Pbcn SnO2 (001) slab model (α-PbO2 prototype, 3 cation layers, no substrate), Miller indices referred to a 4.7 × 5.7 × 5.2 Å cell, clean surface by HSE06 on r2SCAN+rVV10 geometries (remark: not checked against measurements) => surface energy per unit area (mean of both faces) 1.6 J m⁻², energy with the rutile-structured bulk (P42/mnm) taken as zero 959.0 meV per cation, energy of the parent bulk crystal relative to bulk rutile (P42/mnm) 59.1 meV per cation, absolute vacuum-level difference between the two surfaces 0.00 eV
amorphous gallium-zinc oxide (1:5 Ga:Zn), O atom (bonded to 1 Ga and 3 Zn; 3.28 Å from the defect) at interstitial H (charge -1; as a hydroxyl; nearest metals Zn at 2.4 Å, Zn at 2.5 Å, Zn at 2.6 Å, Zn at 2.6 Å and Zn at 2.8 Å) by r2SCAN meta-GGA (remark: not checked against measurements; a learned potential made the glass; it may ionize in a larger cell; metals trap two of the electrons, and in HSE06 such forms are almost never as stable as charge +1; includes a lasting rearrangement of the glass; without the cell's charged background, about 0.2 eV higher per unit of positive charge; with the core hole its sign may differ) => O 1s binding energy shift without final-state effects, relative to the O average in the defect-free film 0.03 eV, O 1s binding energy shift without final-state effects, relative to the same atom in the absence of the defect -0.03 eV